Simulation summary

- Na2Mg2PSb (P4mm): PET-MAD-S 1.6 (machine-learned potential) bulk modulus 25 GPa
- Ta2Nb2CN3 (Amm2): DFT-PBEsol bulk modulus 335 GPa
- MgCd2Zn2Se5 (I-4m2): DFT-PBEsol bulk modulus 56 GPa
- NbRu5 (P-62m): PET-OMAD-S (machine-learned potential) bulk modulus 285 GPa
- SnGe2SiSe8 (P-4): DFT-PBEsol bulk modulus 18 GPa
- Cs2Li4AsSb (Pmm2): DFT-PBEsol bulk modulus 18 GPa
- InAl3B2Sb6 (P3m1): PET-OMat-S (machine-learned potential) bulk modulus 53 GPa
- HfCu4Al3 (P4/mmm): PET-OMat-S (machine-learned potential) bulk modulus 125 GPa
- MnTiNbAu (P4mm): DFT-PBEsol bulk modulus 156 GPa
- Hg2SnGeAs4 (I-4): PET-OMat-S (machine-learned potential) bulk modulus 52 GPa
- cubic perovskite BaNbO3 (Pm-3m), at 5 GPa: DFT (r2SCAN) bulk modulus 207 GPa
- BaScAuTe3 (P21/m): DFT-PBEsol bulk modulus 37 GPa
- Li2TiCl6 (R-3): SevenNet-l3i5+D3(BJ) (machine-learned potential) bulk modulus 21 GPa
- Sr2Hf2ZrO8 (C2/m): MACE-MPA-0 (machine-learned potential) bulk modulus 103 GPa
- Rh2ZnB2 (I4/mmm): hybrid DFT (HSE06) bulk modulus 210 GPa
- ordered Y2Mg0.5Zn0.5 (P4/mmm): hybrid DFT (HSE06) bulk modulus 47 GPa
- ZrGaAl2 (I4/mmm): vdW-DF3-opt1 bulk modulus 107 GPa
- MgGa2O4 (Cmcm): DFT-PBEsol bulk modulus 190 GPa [observed: MgGa2O4 (spinel, Fd-3m): bulk modulus = 192 GPa (derived from measured elastic constants)]
- Mg2HgZn2Te5 (R3m): PET-OMAD-S (machine-learned potential) bulk modulus 40 GPa
- CaScCu2Si2 (P-3m1): SevenNet-0 (machine-learned potential) bulk modulus 75 GPa
- InGaAl2Sb3As (Cm): DFT-PBEsol bulk modulus 54 GPa
- Y4S3O4 (Amm2): SevenNet-0+D3(BJ) (machine-learned potential) bulk modulus 102 GPa
- CoAl5 (I4/mcm): SevenNet-l3i5 (machine-learned potential) bulk modulus 95 GPa
- HfV3CN3 (Amm2): DFT-PBEsol bulk modulus 298 GPa
- Sn2GeSe3 (P3m1): MACE-MPA-0 (machine-learned potential) (remark: doubtful) bulk modulus 51 GPa
- BaSrZn2Si2 (P-3m1): PET-OMat-S (machine-learned potential) bulk modulus 45 GPa
- Ni2AuAl (P4/mmm): SevenNet-0 (machine-learned potential) bulk modulus 158 GPa
- AgCu4Sn (F-43m): DFT (r2SCAN) bulk modulus 124 GPa
- Y4ZrNbZn6 (C2/m): SevenNet-l3i5 (machine-learned potential) bulk modulus 78 GPa
- PdSn2 (Fm-3m): DFT-PBEsol bulk modulus 93 GPa
- MgCd3S2Te2 (Amm2): DFT-PBEsol bulk modulus 48 GPa
- FeGa2 (Pmmm): DFT (r2SCAN) bulk modulus 108 GPa